crystal  symmetry  system  theory  remark  result  observed
TiN: the TiN(001) surface with 2 Al added and 1 N removed, structure 6ca92e  -  -  r2SCAN  -  energy from the start 0.24 eV  -
tetragonal CoSb2U(001) surface  P4/nmm, #129  -  RPBE  -  adsorption energy of H by RPBE 0.41 eV; adsorption energy of CO by RPBE -0.81 eV; adsorption energy of H less that of CO by RPBE 1.22 eV  -
L12 scandium trialuminide  -  -  r2SCAN  -  density 3.07 g/cm³; energy above competing phases -81 meV/atom; cohesive energy 4.18 eV/atom; states at Fermi level 0.31 per eV per atom  density = 3.032 g/cm³ (X-ray density)
AuPbSn  P63mc  -  r2SCAN+rVV10  -  energy above competing phases 39 meV/atom; states at Fermi level 0.45 per eV per atom  -
tetragonal TeYZr(001) surface  P4/nmm, #129  -  PBE  -  surface energy 1.11 J/m²  -
Pt3Sn/Pt(111) (ε = −2%, T = 110 °C)  -  -  RPBE harmonic vibrations  -  M-CO stretch of atop CO 488 cm⁻¹  -
tetragonal BiHZr  P4/nmm, #129  -  r2SCAN+rVV10  -  volume 17.6 Å³ per atom  -
NC–Si–Si–CH3 dimers at −2% strain  -  -  PBE  -  strain and crowding energy 0.08 eV per dimer; ionisation energy 6.11 eV  -
Ba2SmInTe5  Cmc21  -  HSE06  4f levels left out  calculated least direct gap 1.35 eV  -
orthorhombic ZnGeN2  Pna21  (010) surface  r2SCAN+rVV10  -  semilocal ionisation energy 6.35 eV; semilocal electron affinity 3.92 eV  -
ScIr2Si2  I4/mmm  interstitial H  r2SCAN  -  binding energy of one added H atom -0.63 eV; volume that one added H atom takes up 1.8 Å³; change of the cell's net moment with one H atom added 0.00 μB  -
monoclinic Mo2N3Sr(10-1) surface  C2/m, #12  -  r2SCAN+rVV10  -  work function 2.92 eV  -